Simulation summary

We ran r²SCAN on a Zn atom (bonded to 4 O; 3.55 Å from the defect) at an O vacancy with one H 3.6 Å away (charge -1; as H on metal; the missing O was bonded to 1 In, 2 Ga and 1 Zn; the metals nearest to the vacant site are Ga at 1.3 Å, In at 1.7 Å, Zn at 2.7 Å, Ga at 3.1 Å and Zn at 3.3 Å) in non-crystalline In–Ga–Zn oxide with [In]:[Ga]:[Zn] = 2:1:3 (remark: not checked against measurements; a learned potential made the glass; metals trap two of the electrons, and in HSE06 such forms are almost never as stable as charge +1; without the cell's charged background, about 0.2 eV higher per unit of positive charge; with the core hole its sign may differ) and found that its initial-state Zn 1s binding energy relative to the average for zinc in the defect-free film is -0.10 eV and its initial-state Zn 1s core-level shift (CLS) from the same atom's binding energy in the pristine structure is -0.01 eV.
When an O atom (bonded to 3 Ga; 2.83 Å from the defect) at an O vacancy (charge 0; the missing O was bonded to 3 Ga; nearest metals Ga at 1.4 Å, Ga at 1.6 Å, Ga at 2.3 Å, Ga at 3.1 Å and Ga at 3.6 Å) in am-Ga2O3 is calculated with LAK on r2SCAN geometries (remark: such values missed their lab check; a learned potential made the glass), the ¹⁷O quadrupolar coupling constant C_Q is 5.96 MHz.
When an adatom of vanadium on free-standing monolayer 2H-MoS2 is calculated with HSE06 (remark: such sites, shapes and spins missed their lab check), the Δz of V above the outermost atomic plane (q = +1) is 1.52 Å, the Bader net charge on vanadium in charge state +1 is 1.05 e, the overall spin moment when the charge is 0 is 5 μB, the V–S bond length to the nearest neighbor (q = 0) is 2.30 Å, the Δz of V above the outermost atomic plane (q = 0) is 1.31 Å and the Bader net charge on vanadium in charge state 0 is 1.02 e.
When a Fe dopant on a C site in 4H-silicon carbide (4H, C(k) site, charge +1, 1 unpaired electron, Fe off-centre, akin to an interstitial–vacancy pair) is calculated with HSE06 (remark: from a small supercell, whose images affect the defect strongly), the interatomic distance between Fe and the 4th nearest of the silicon atoms neighboring it or its starting position is 2.78 Å and the stretching constant k(Fe–Si) for the 4th nearest Si among atoms neighboring Fe or its starting site is -1.7 eV/Å².
When an adsorbed Mn monomer at a type-B step (triangular microfacet) on Pt(111) is calculated with transition-state theory on PBEsol (remark: the same calculation in r2SCAN+rVV10 missed its lab check on barriers), the per-path rate constant for hopping along the foot of the step at 25 °C is 4.1e+06 s⁻¹, the per-path rate constant for hopping along the foot of the step at 100 °C is 5.9e+07 s⁻¹, the per-path rate constant for hopping along the foot of the step at 250 °C is 1.2e+09 s⁻¹ and the per-path rate constant for hopping along the foot of the step at 400 °C is 6.5e+09 s⁻¹.
We ran optB88-vdW//rev-vdW-DF2 on CH3CHCH adsorbed on the Si/Ti termination of Ti5Si3(0001) (remark: the same calculation in rev-vdW-DF2 missed its lab check; the program warned about an electronic state; some starts fell apart, so it may be short-lived) and found that its formation energy with CH4(g) and H2(g) as reference states is 1.24 eV.
We ran r2SCAN+rVV10 on a shorted capacitor of polar (Pca21) HfO2 (001) between W(110) electrodes (8 cation planes thick, bcc W strained to fit the film, abrupt single-domain model, polarization counted from cubic fluorite, with 1/2 O removed and 1/2 N added for each outermost cation at its top interface, polarized toward the top interface) (remark: the same calculation in HSE06 missed its lab check) and found that its electron injection barrier at the electrode from which the polarization points away is 1.72 eV, its n-type Schottky barrier with polarisation pointing towards the interface is 1.38 eV, its hole injection barrier at the electrode from which the polarization points away is 3.23 eV and its p-type Schottky barrier with polarisation pointing towards the interface is 3.57 eV.
We ran HSE06 at r2SCAN's lattice on the Ti–N complex (Ti_Mg–N_O) in periclase (magnesium oxide) (C_4v configuration, q = 0) and found that its N-Ti bond distance at the defect site is 1.893 Å.
We ran r2SCAN+rVV10 on a Cl atom (in Cl2Ge; bonded to Ge, and to Ta of the surface; one of 2 alike) of reacted GeCl4 (split into Cl2Ge (on Ta) and 2 × Cl (on Ta)) on clean cubic TaN(100) in a distorted geometry (surface coverage 0.65 nm⁻²) (remark: the thin slab distorts; the surface is metastable, as it has a lower form; other products may be lower) and found that its bond length d(Cl-Ge) is 2.59 Å, its Cl–Ta bond length to the surface is 2.49 Å and its height h above the top non-H atom of the adsorbate-free slab is 1.9 Å.
When an O atom (bonded to 1 In and 2 Ga; 3.51 Å from the defect) at interstitial H (charge -1; as H on metal; nearest metals Ga at 1.6 Å, Ga at 2.9 Å, In at 3.4 Å, In at 3.4 Å and Ga at 3.5 Å) in amorphous In-Ga oxide (In:Ga = 1:5) is calculated with LAK on r2SCAN geometries (remark: such values missed their lab check; a learned potential made the glass; usually not the lowest form at this charge), the ¹⁷O quadrupolar coupling constant C_Q is 4.90 MHz.
When an In atom (bonded to 6 O; 3.90 Å from the defect) at interstitial H (charge +1; as a hydroxyl; nearest metals Zn at 2.3 Å, Zn at 2.3 Å, Zn at 2.6 Å, In at 2.6 Å and In at 2.8 Å) in amorphous oxide of In and Zn in the atomic ratio 1:1 is calculated with HSE06 on r2SCAN geometries (remark: such values missed their lab check, which had only other elements; a learned potential made the glass), the ¹¹⁵In quadrupolar coupling constant C_Q is -123 MHz.
We ran r2SCAN+rVV10 on rocksalt-structured AlN with 8.33% of its cation sites taken by Be and 8.33% by Ge (fully relaxed, single Al40Be4Ge4N48 SQS) (remark: the same calculation in HSE06 missed its lab check) and found that its calculated band gap (counting any defect levels) is 3.52 eV.
When the band of the antisymmetric deformation of CH3 bonded to C (mixed with the scissor of CH2 bonded to two C; 2 modes per cell) at the reacting site after the step O-H* + Si(nPr)Cl3 → O-Si(nPr)Cl2* + HCl on hydroxyl-terminated monoclinic HfO2(-111) with 2.3 terminal and 2.3 bridged OH per nm² (in-plane cell area of 1.3 nm²) is calculated with PBEsol (remark: not checked against measurements; the product may have lower forms; rough, from few k-points), the total in-plane IR intensity per cell (both components added) is 15 km/mol.
When Sn on Ga's site next to interstitial H in wurtzite GaN [P63mc] (net spin 1 μB at charge +1 and 0 μB at charge 0, in a metastable form at charge 0) is calculated with HSE06 (remark: one charge is never the lowest (negative U)), the configuration coordinate displacement ΔQ for the +1/0 transition is 2.11 amu^½ Å and the maximum atomic displacement between charge states +1 and 0 is 0.28 Å.
When self-trapped holes (a peroxide at charge +2) in amorphous Ga-Zn oxide (Ga:Zn = 5:1) (Fermi energy at the CB minimum, relative to the defect-free film) is calculated with HSE06 (remark: a learned potential made the glass; not checked against measurements, and a related check on crystals missed), the standard deviation over sites of the formation energy at the VBM, charge +2 is 0.23 eV.
When interstitial V in amorphous Pd80Si20 (geometry-optimized from the largest cavities, site average) is calculated with PBEsol on r2SCAN geometries (remark: the same calculation in r2SCAN missed its lab check; a learned potential made the glass; single hops understate the barrier to diffusion), the activation energy of the lowest-barrier elementary jump is 0.94 eV.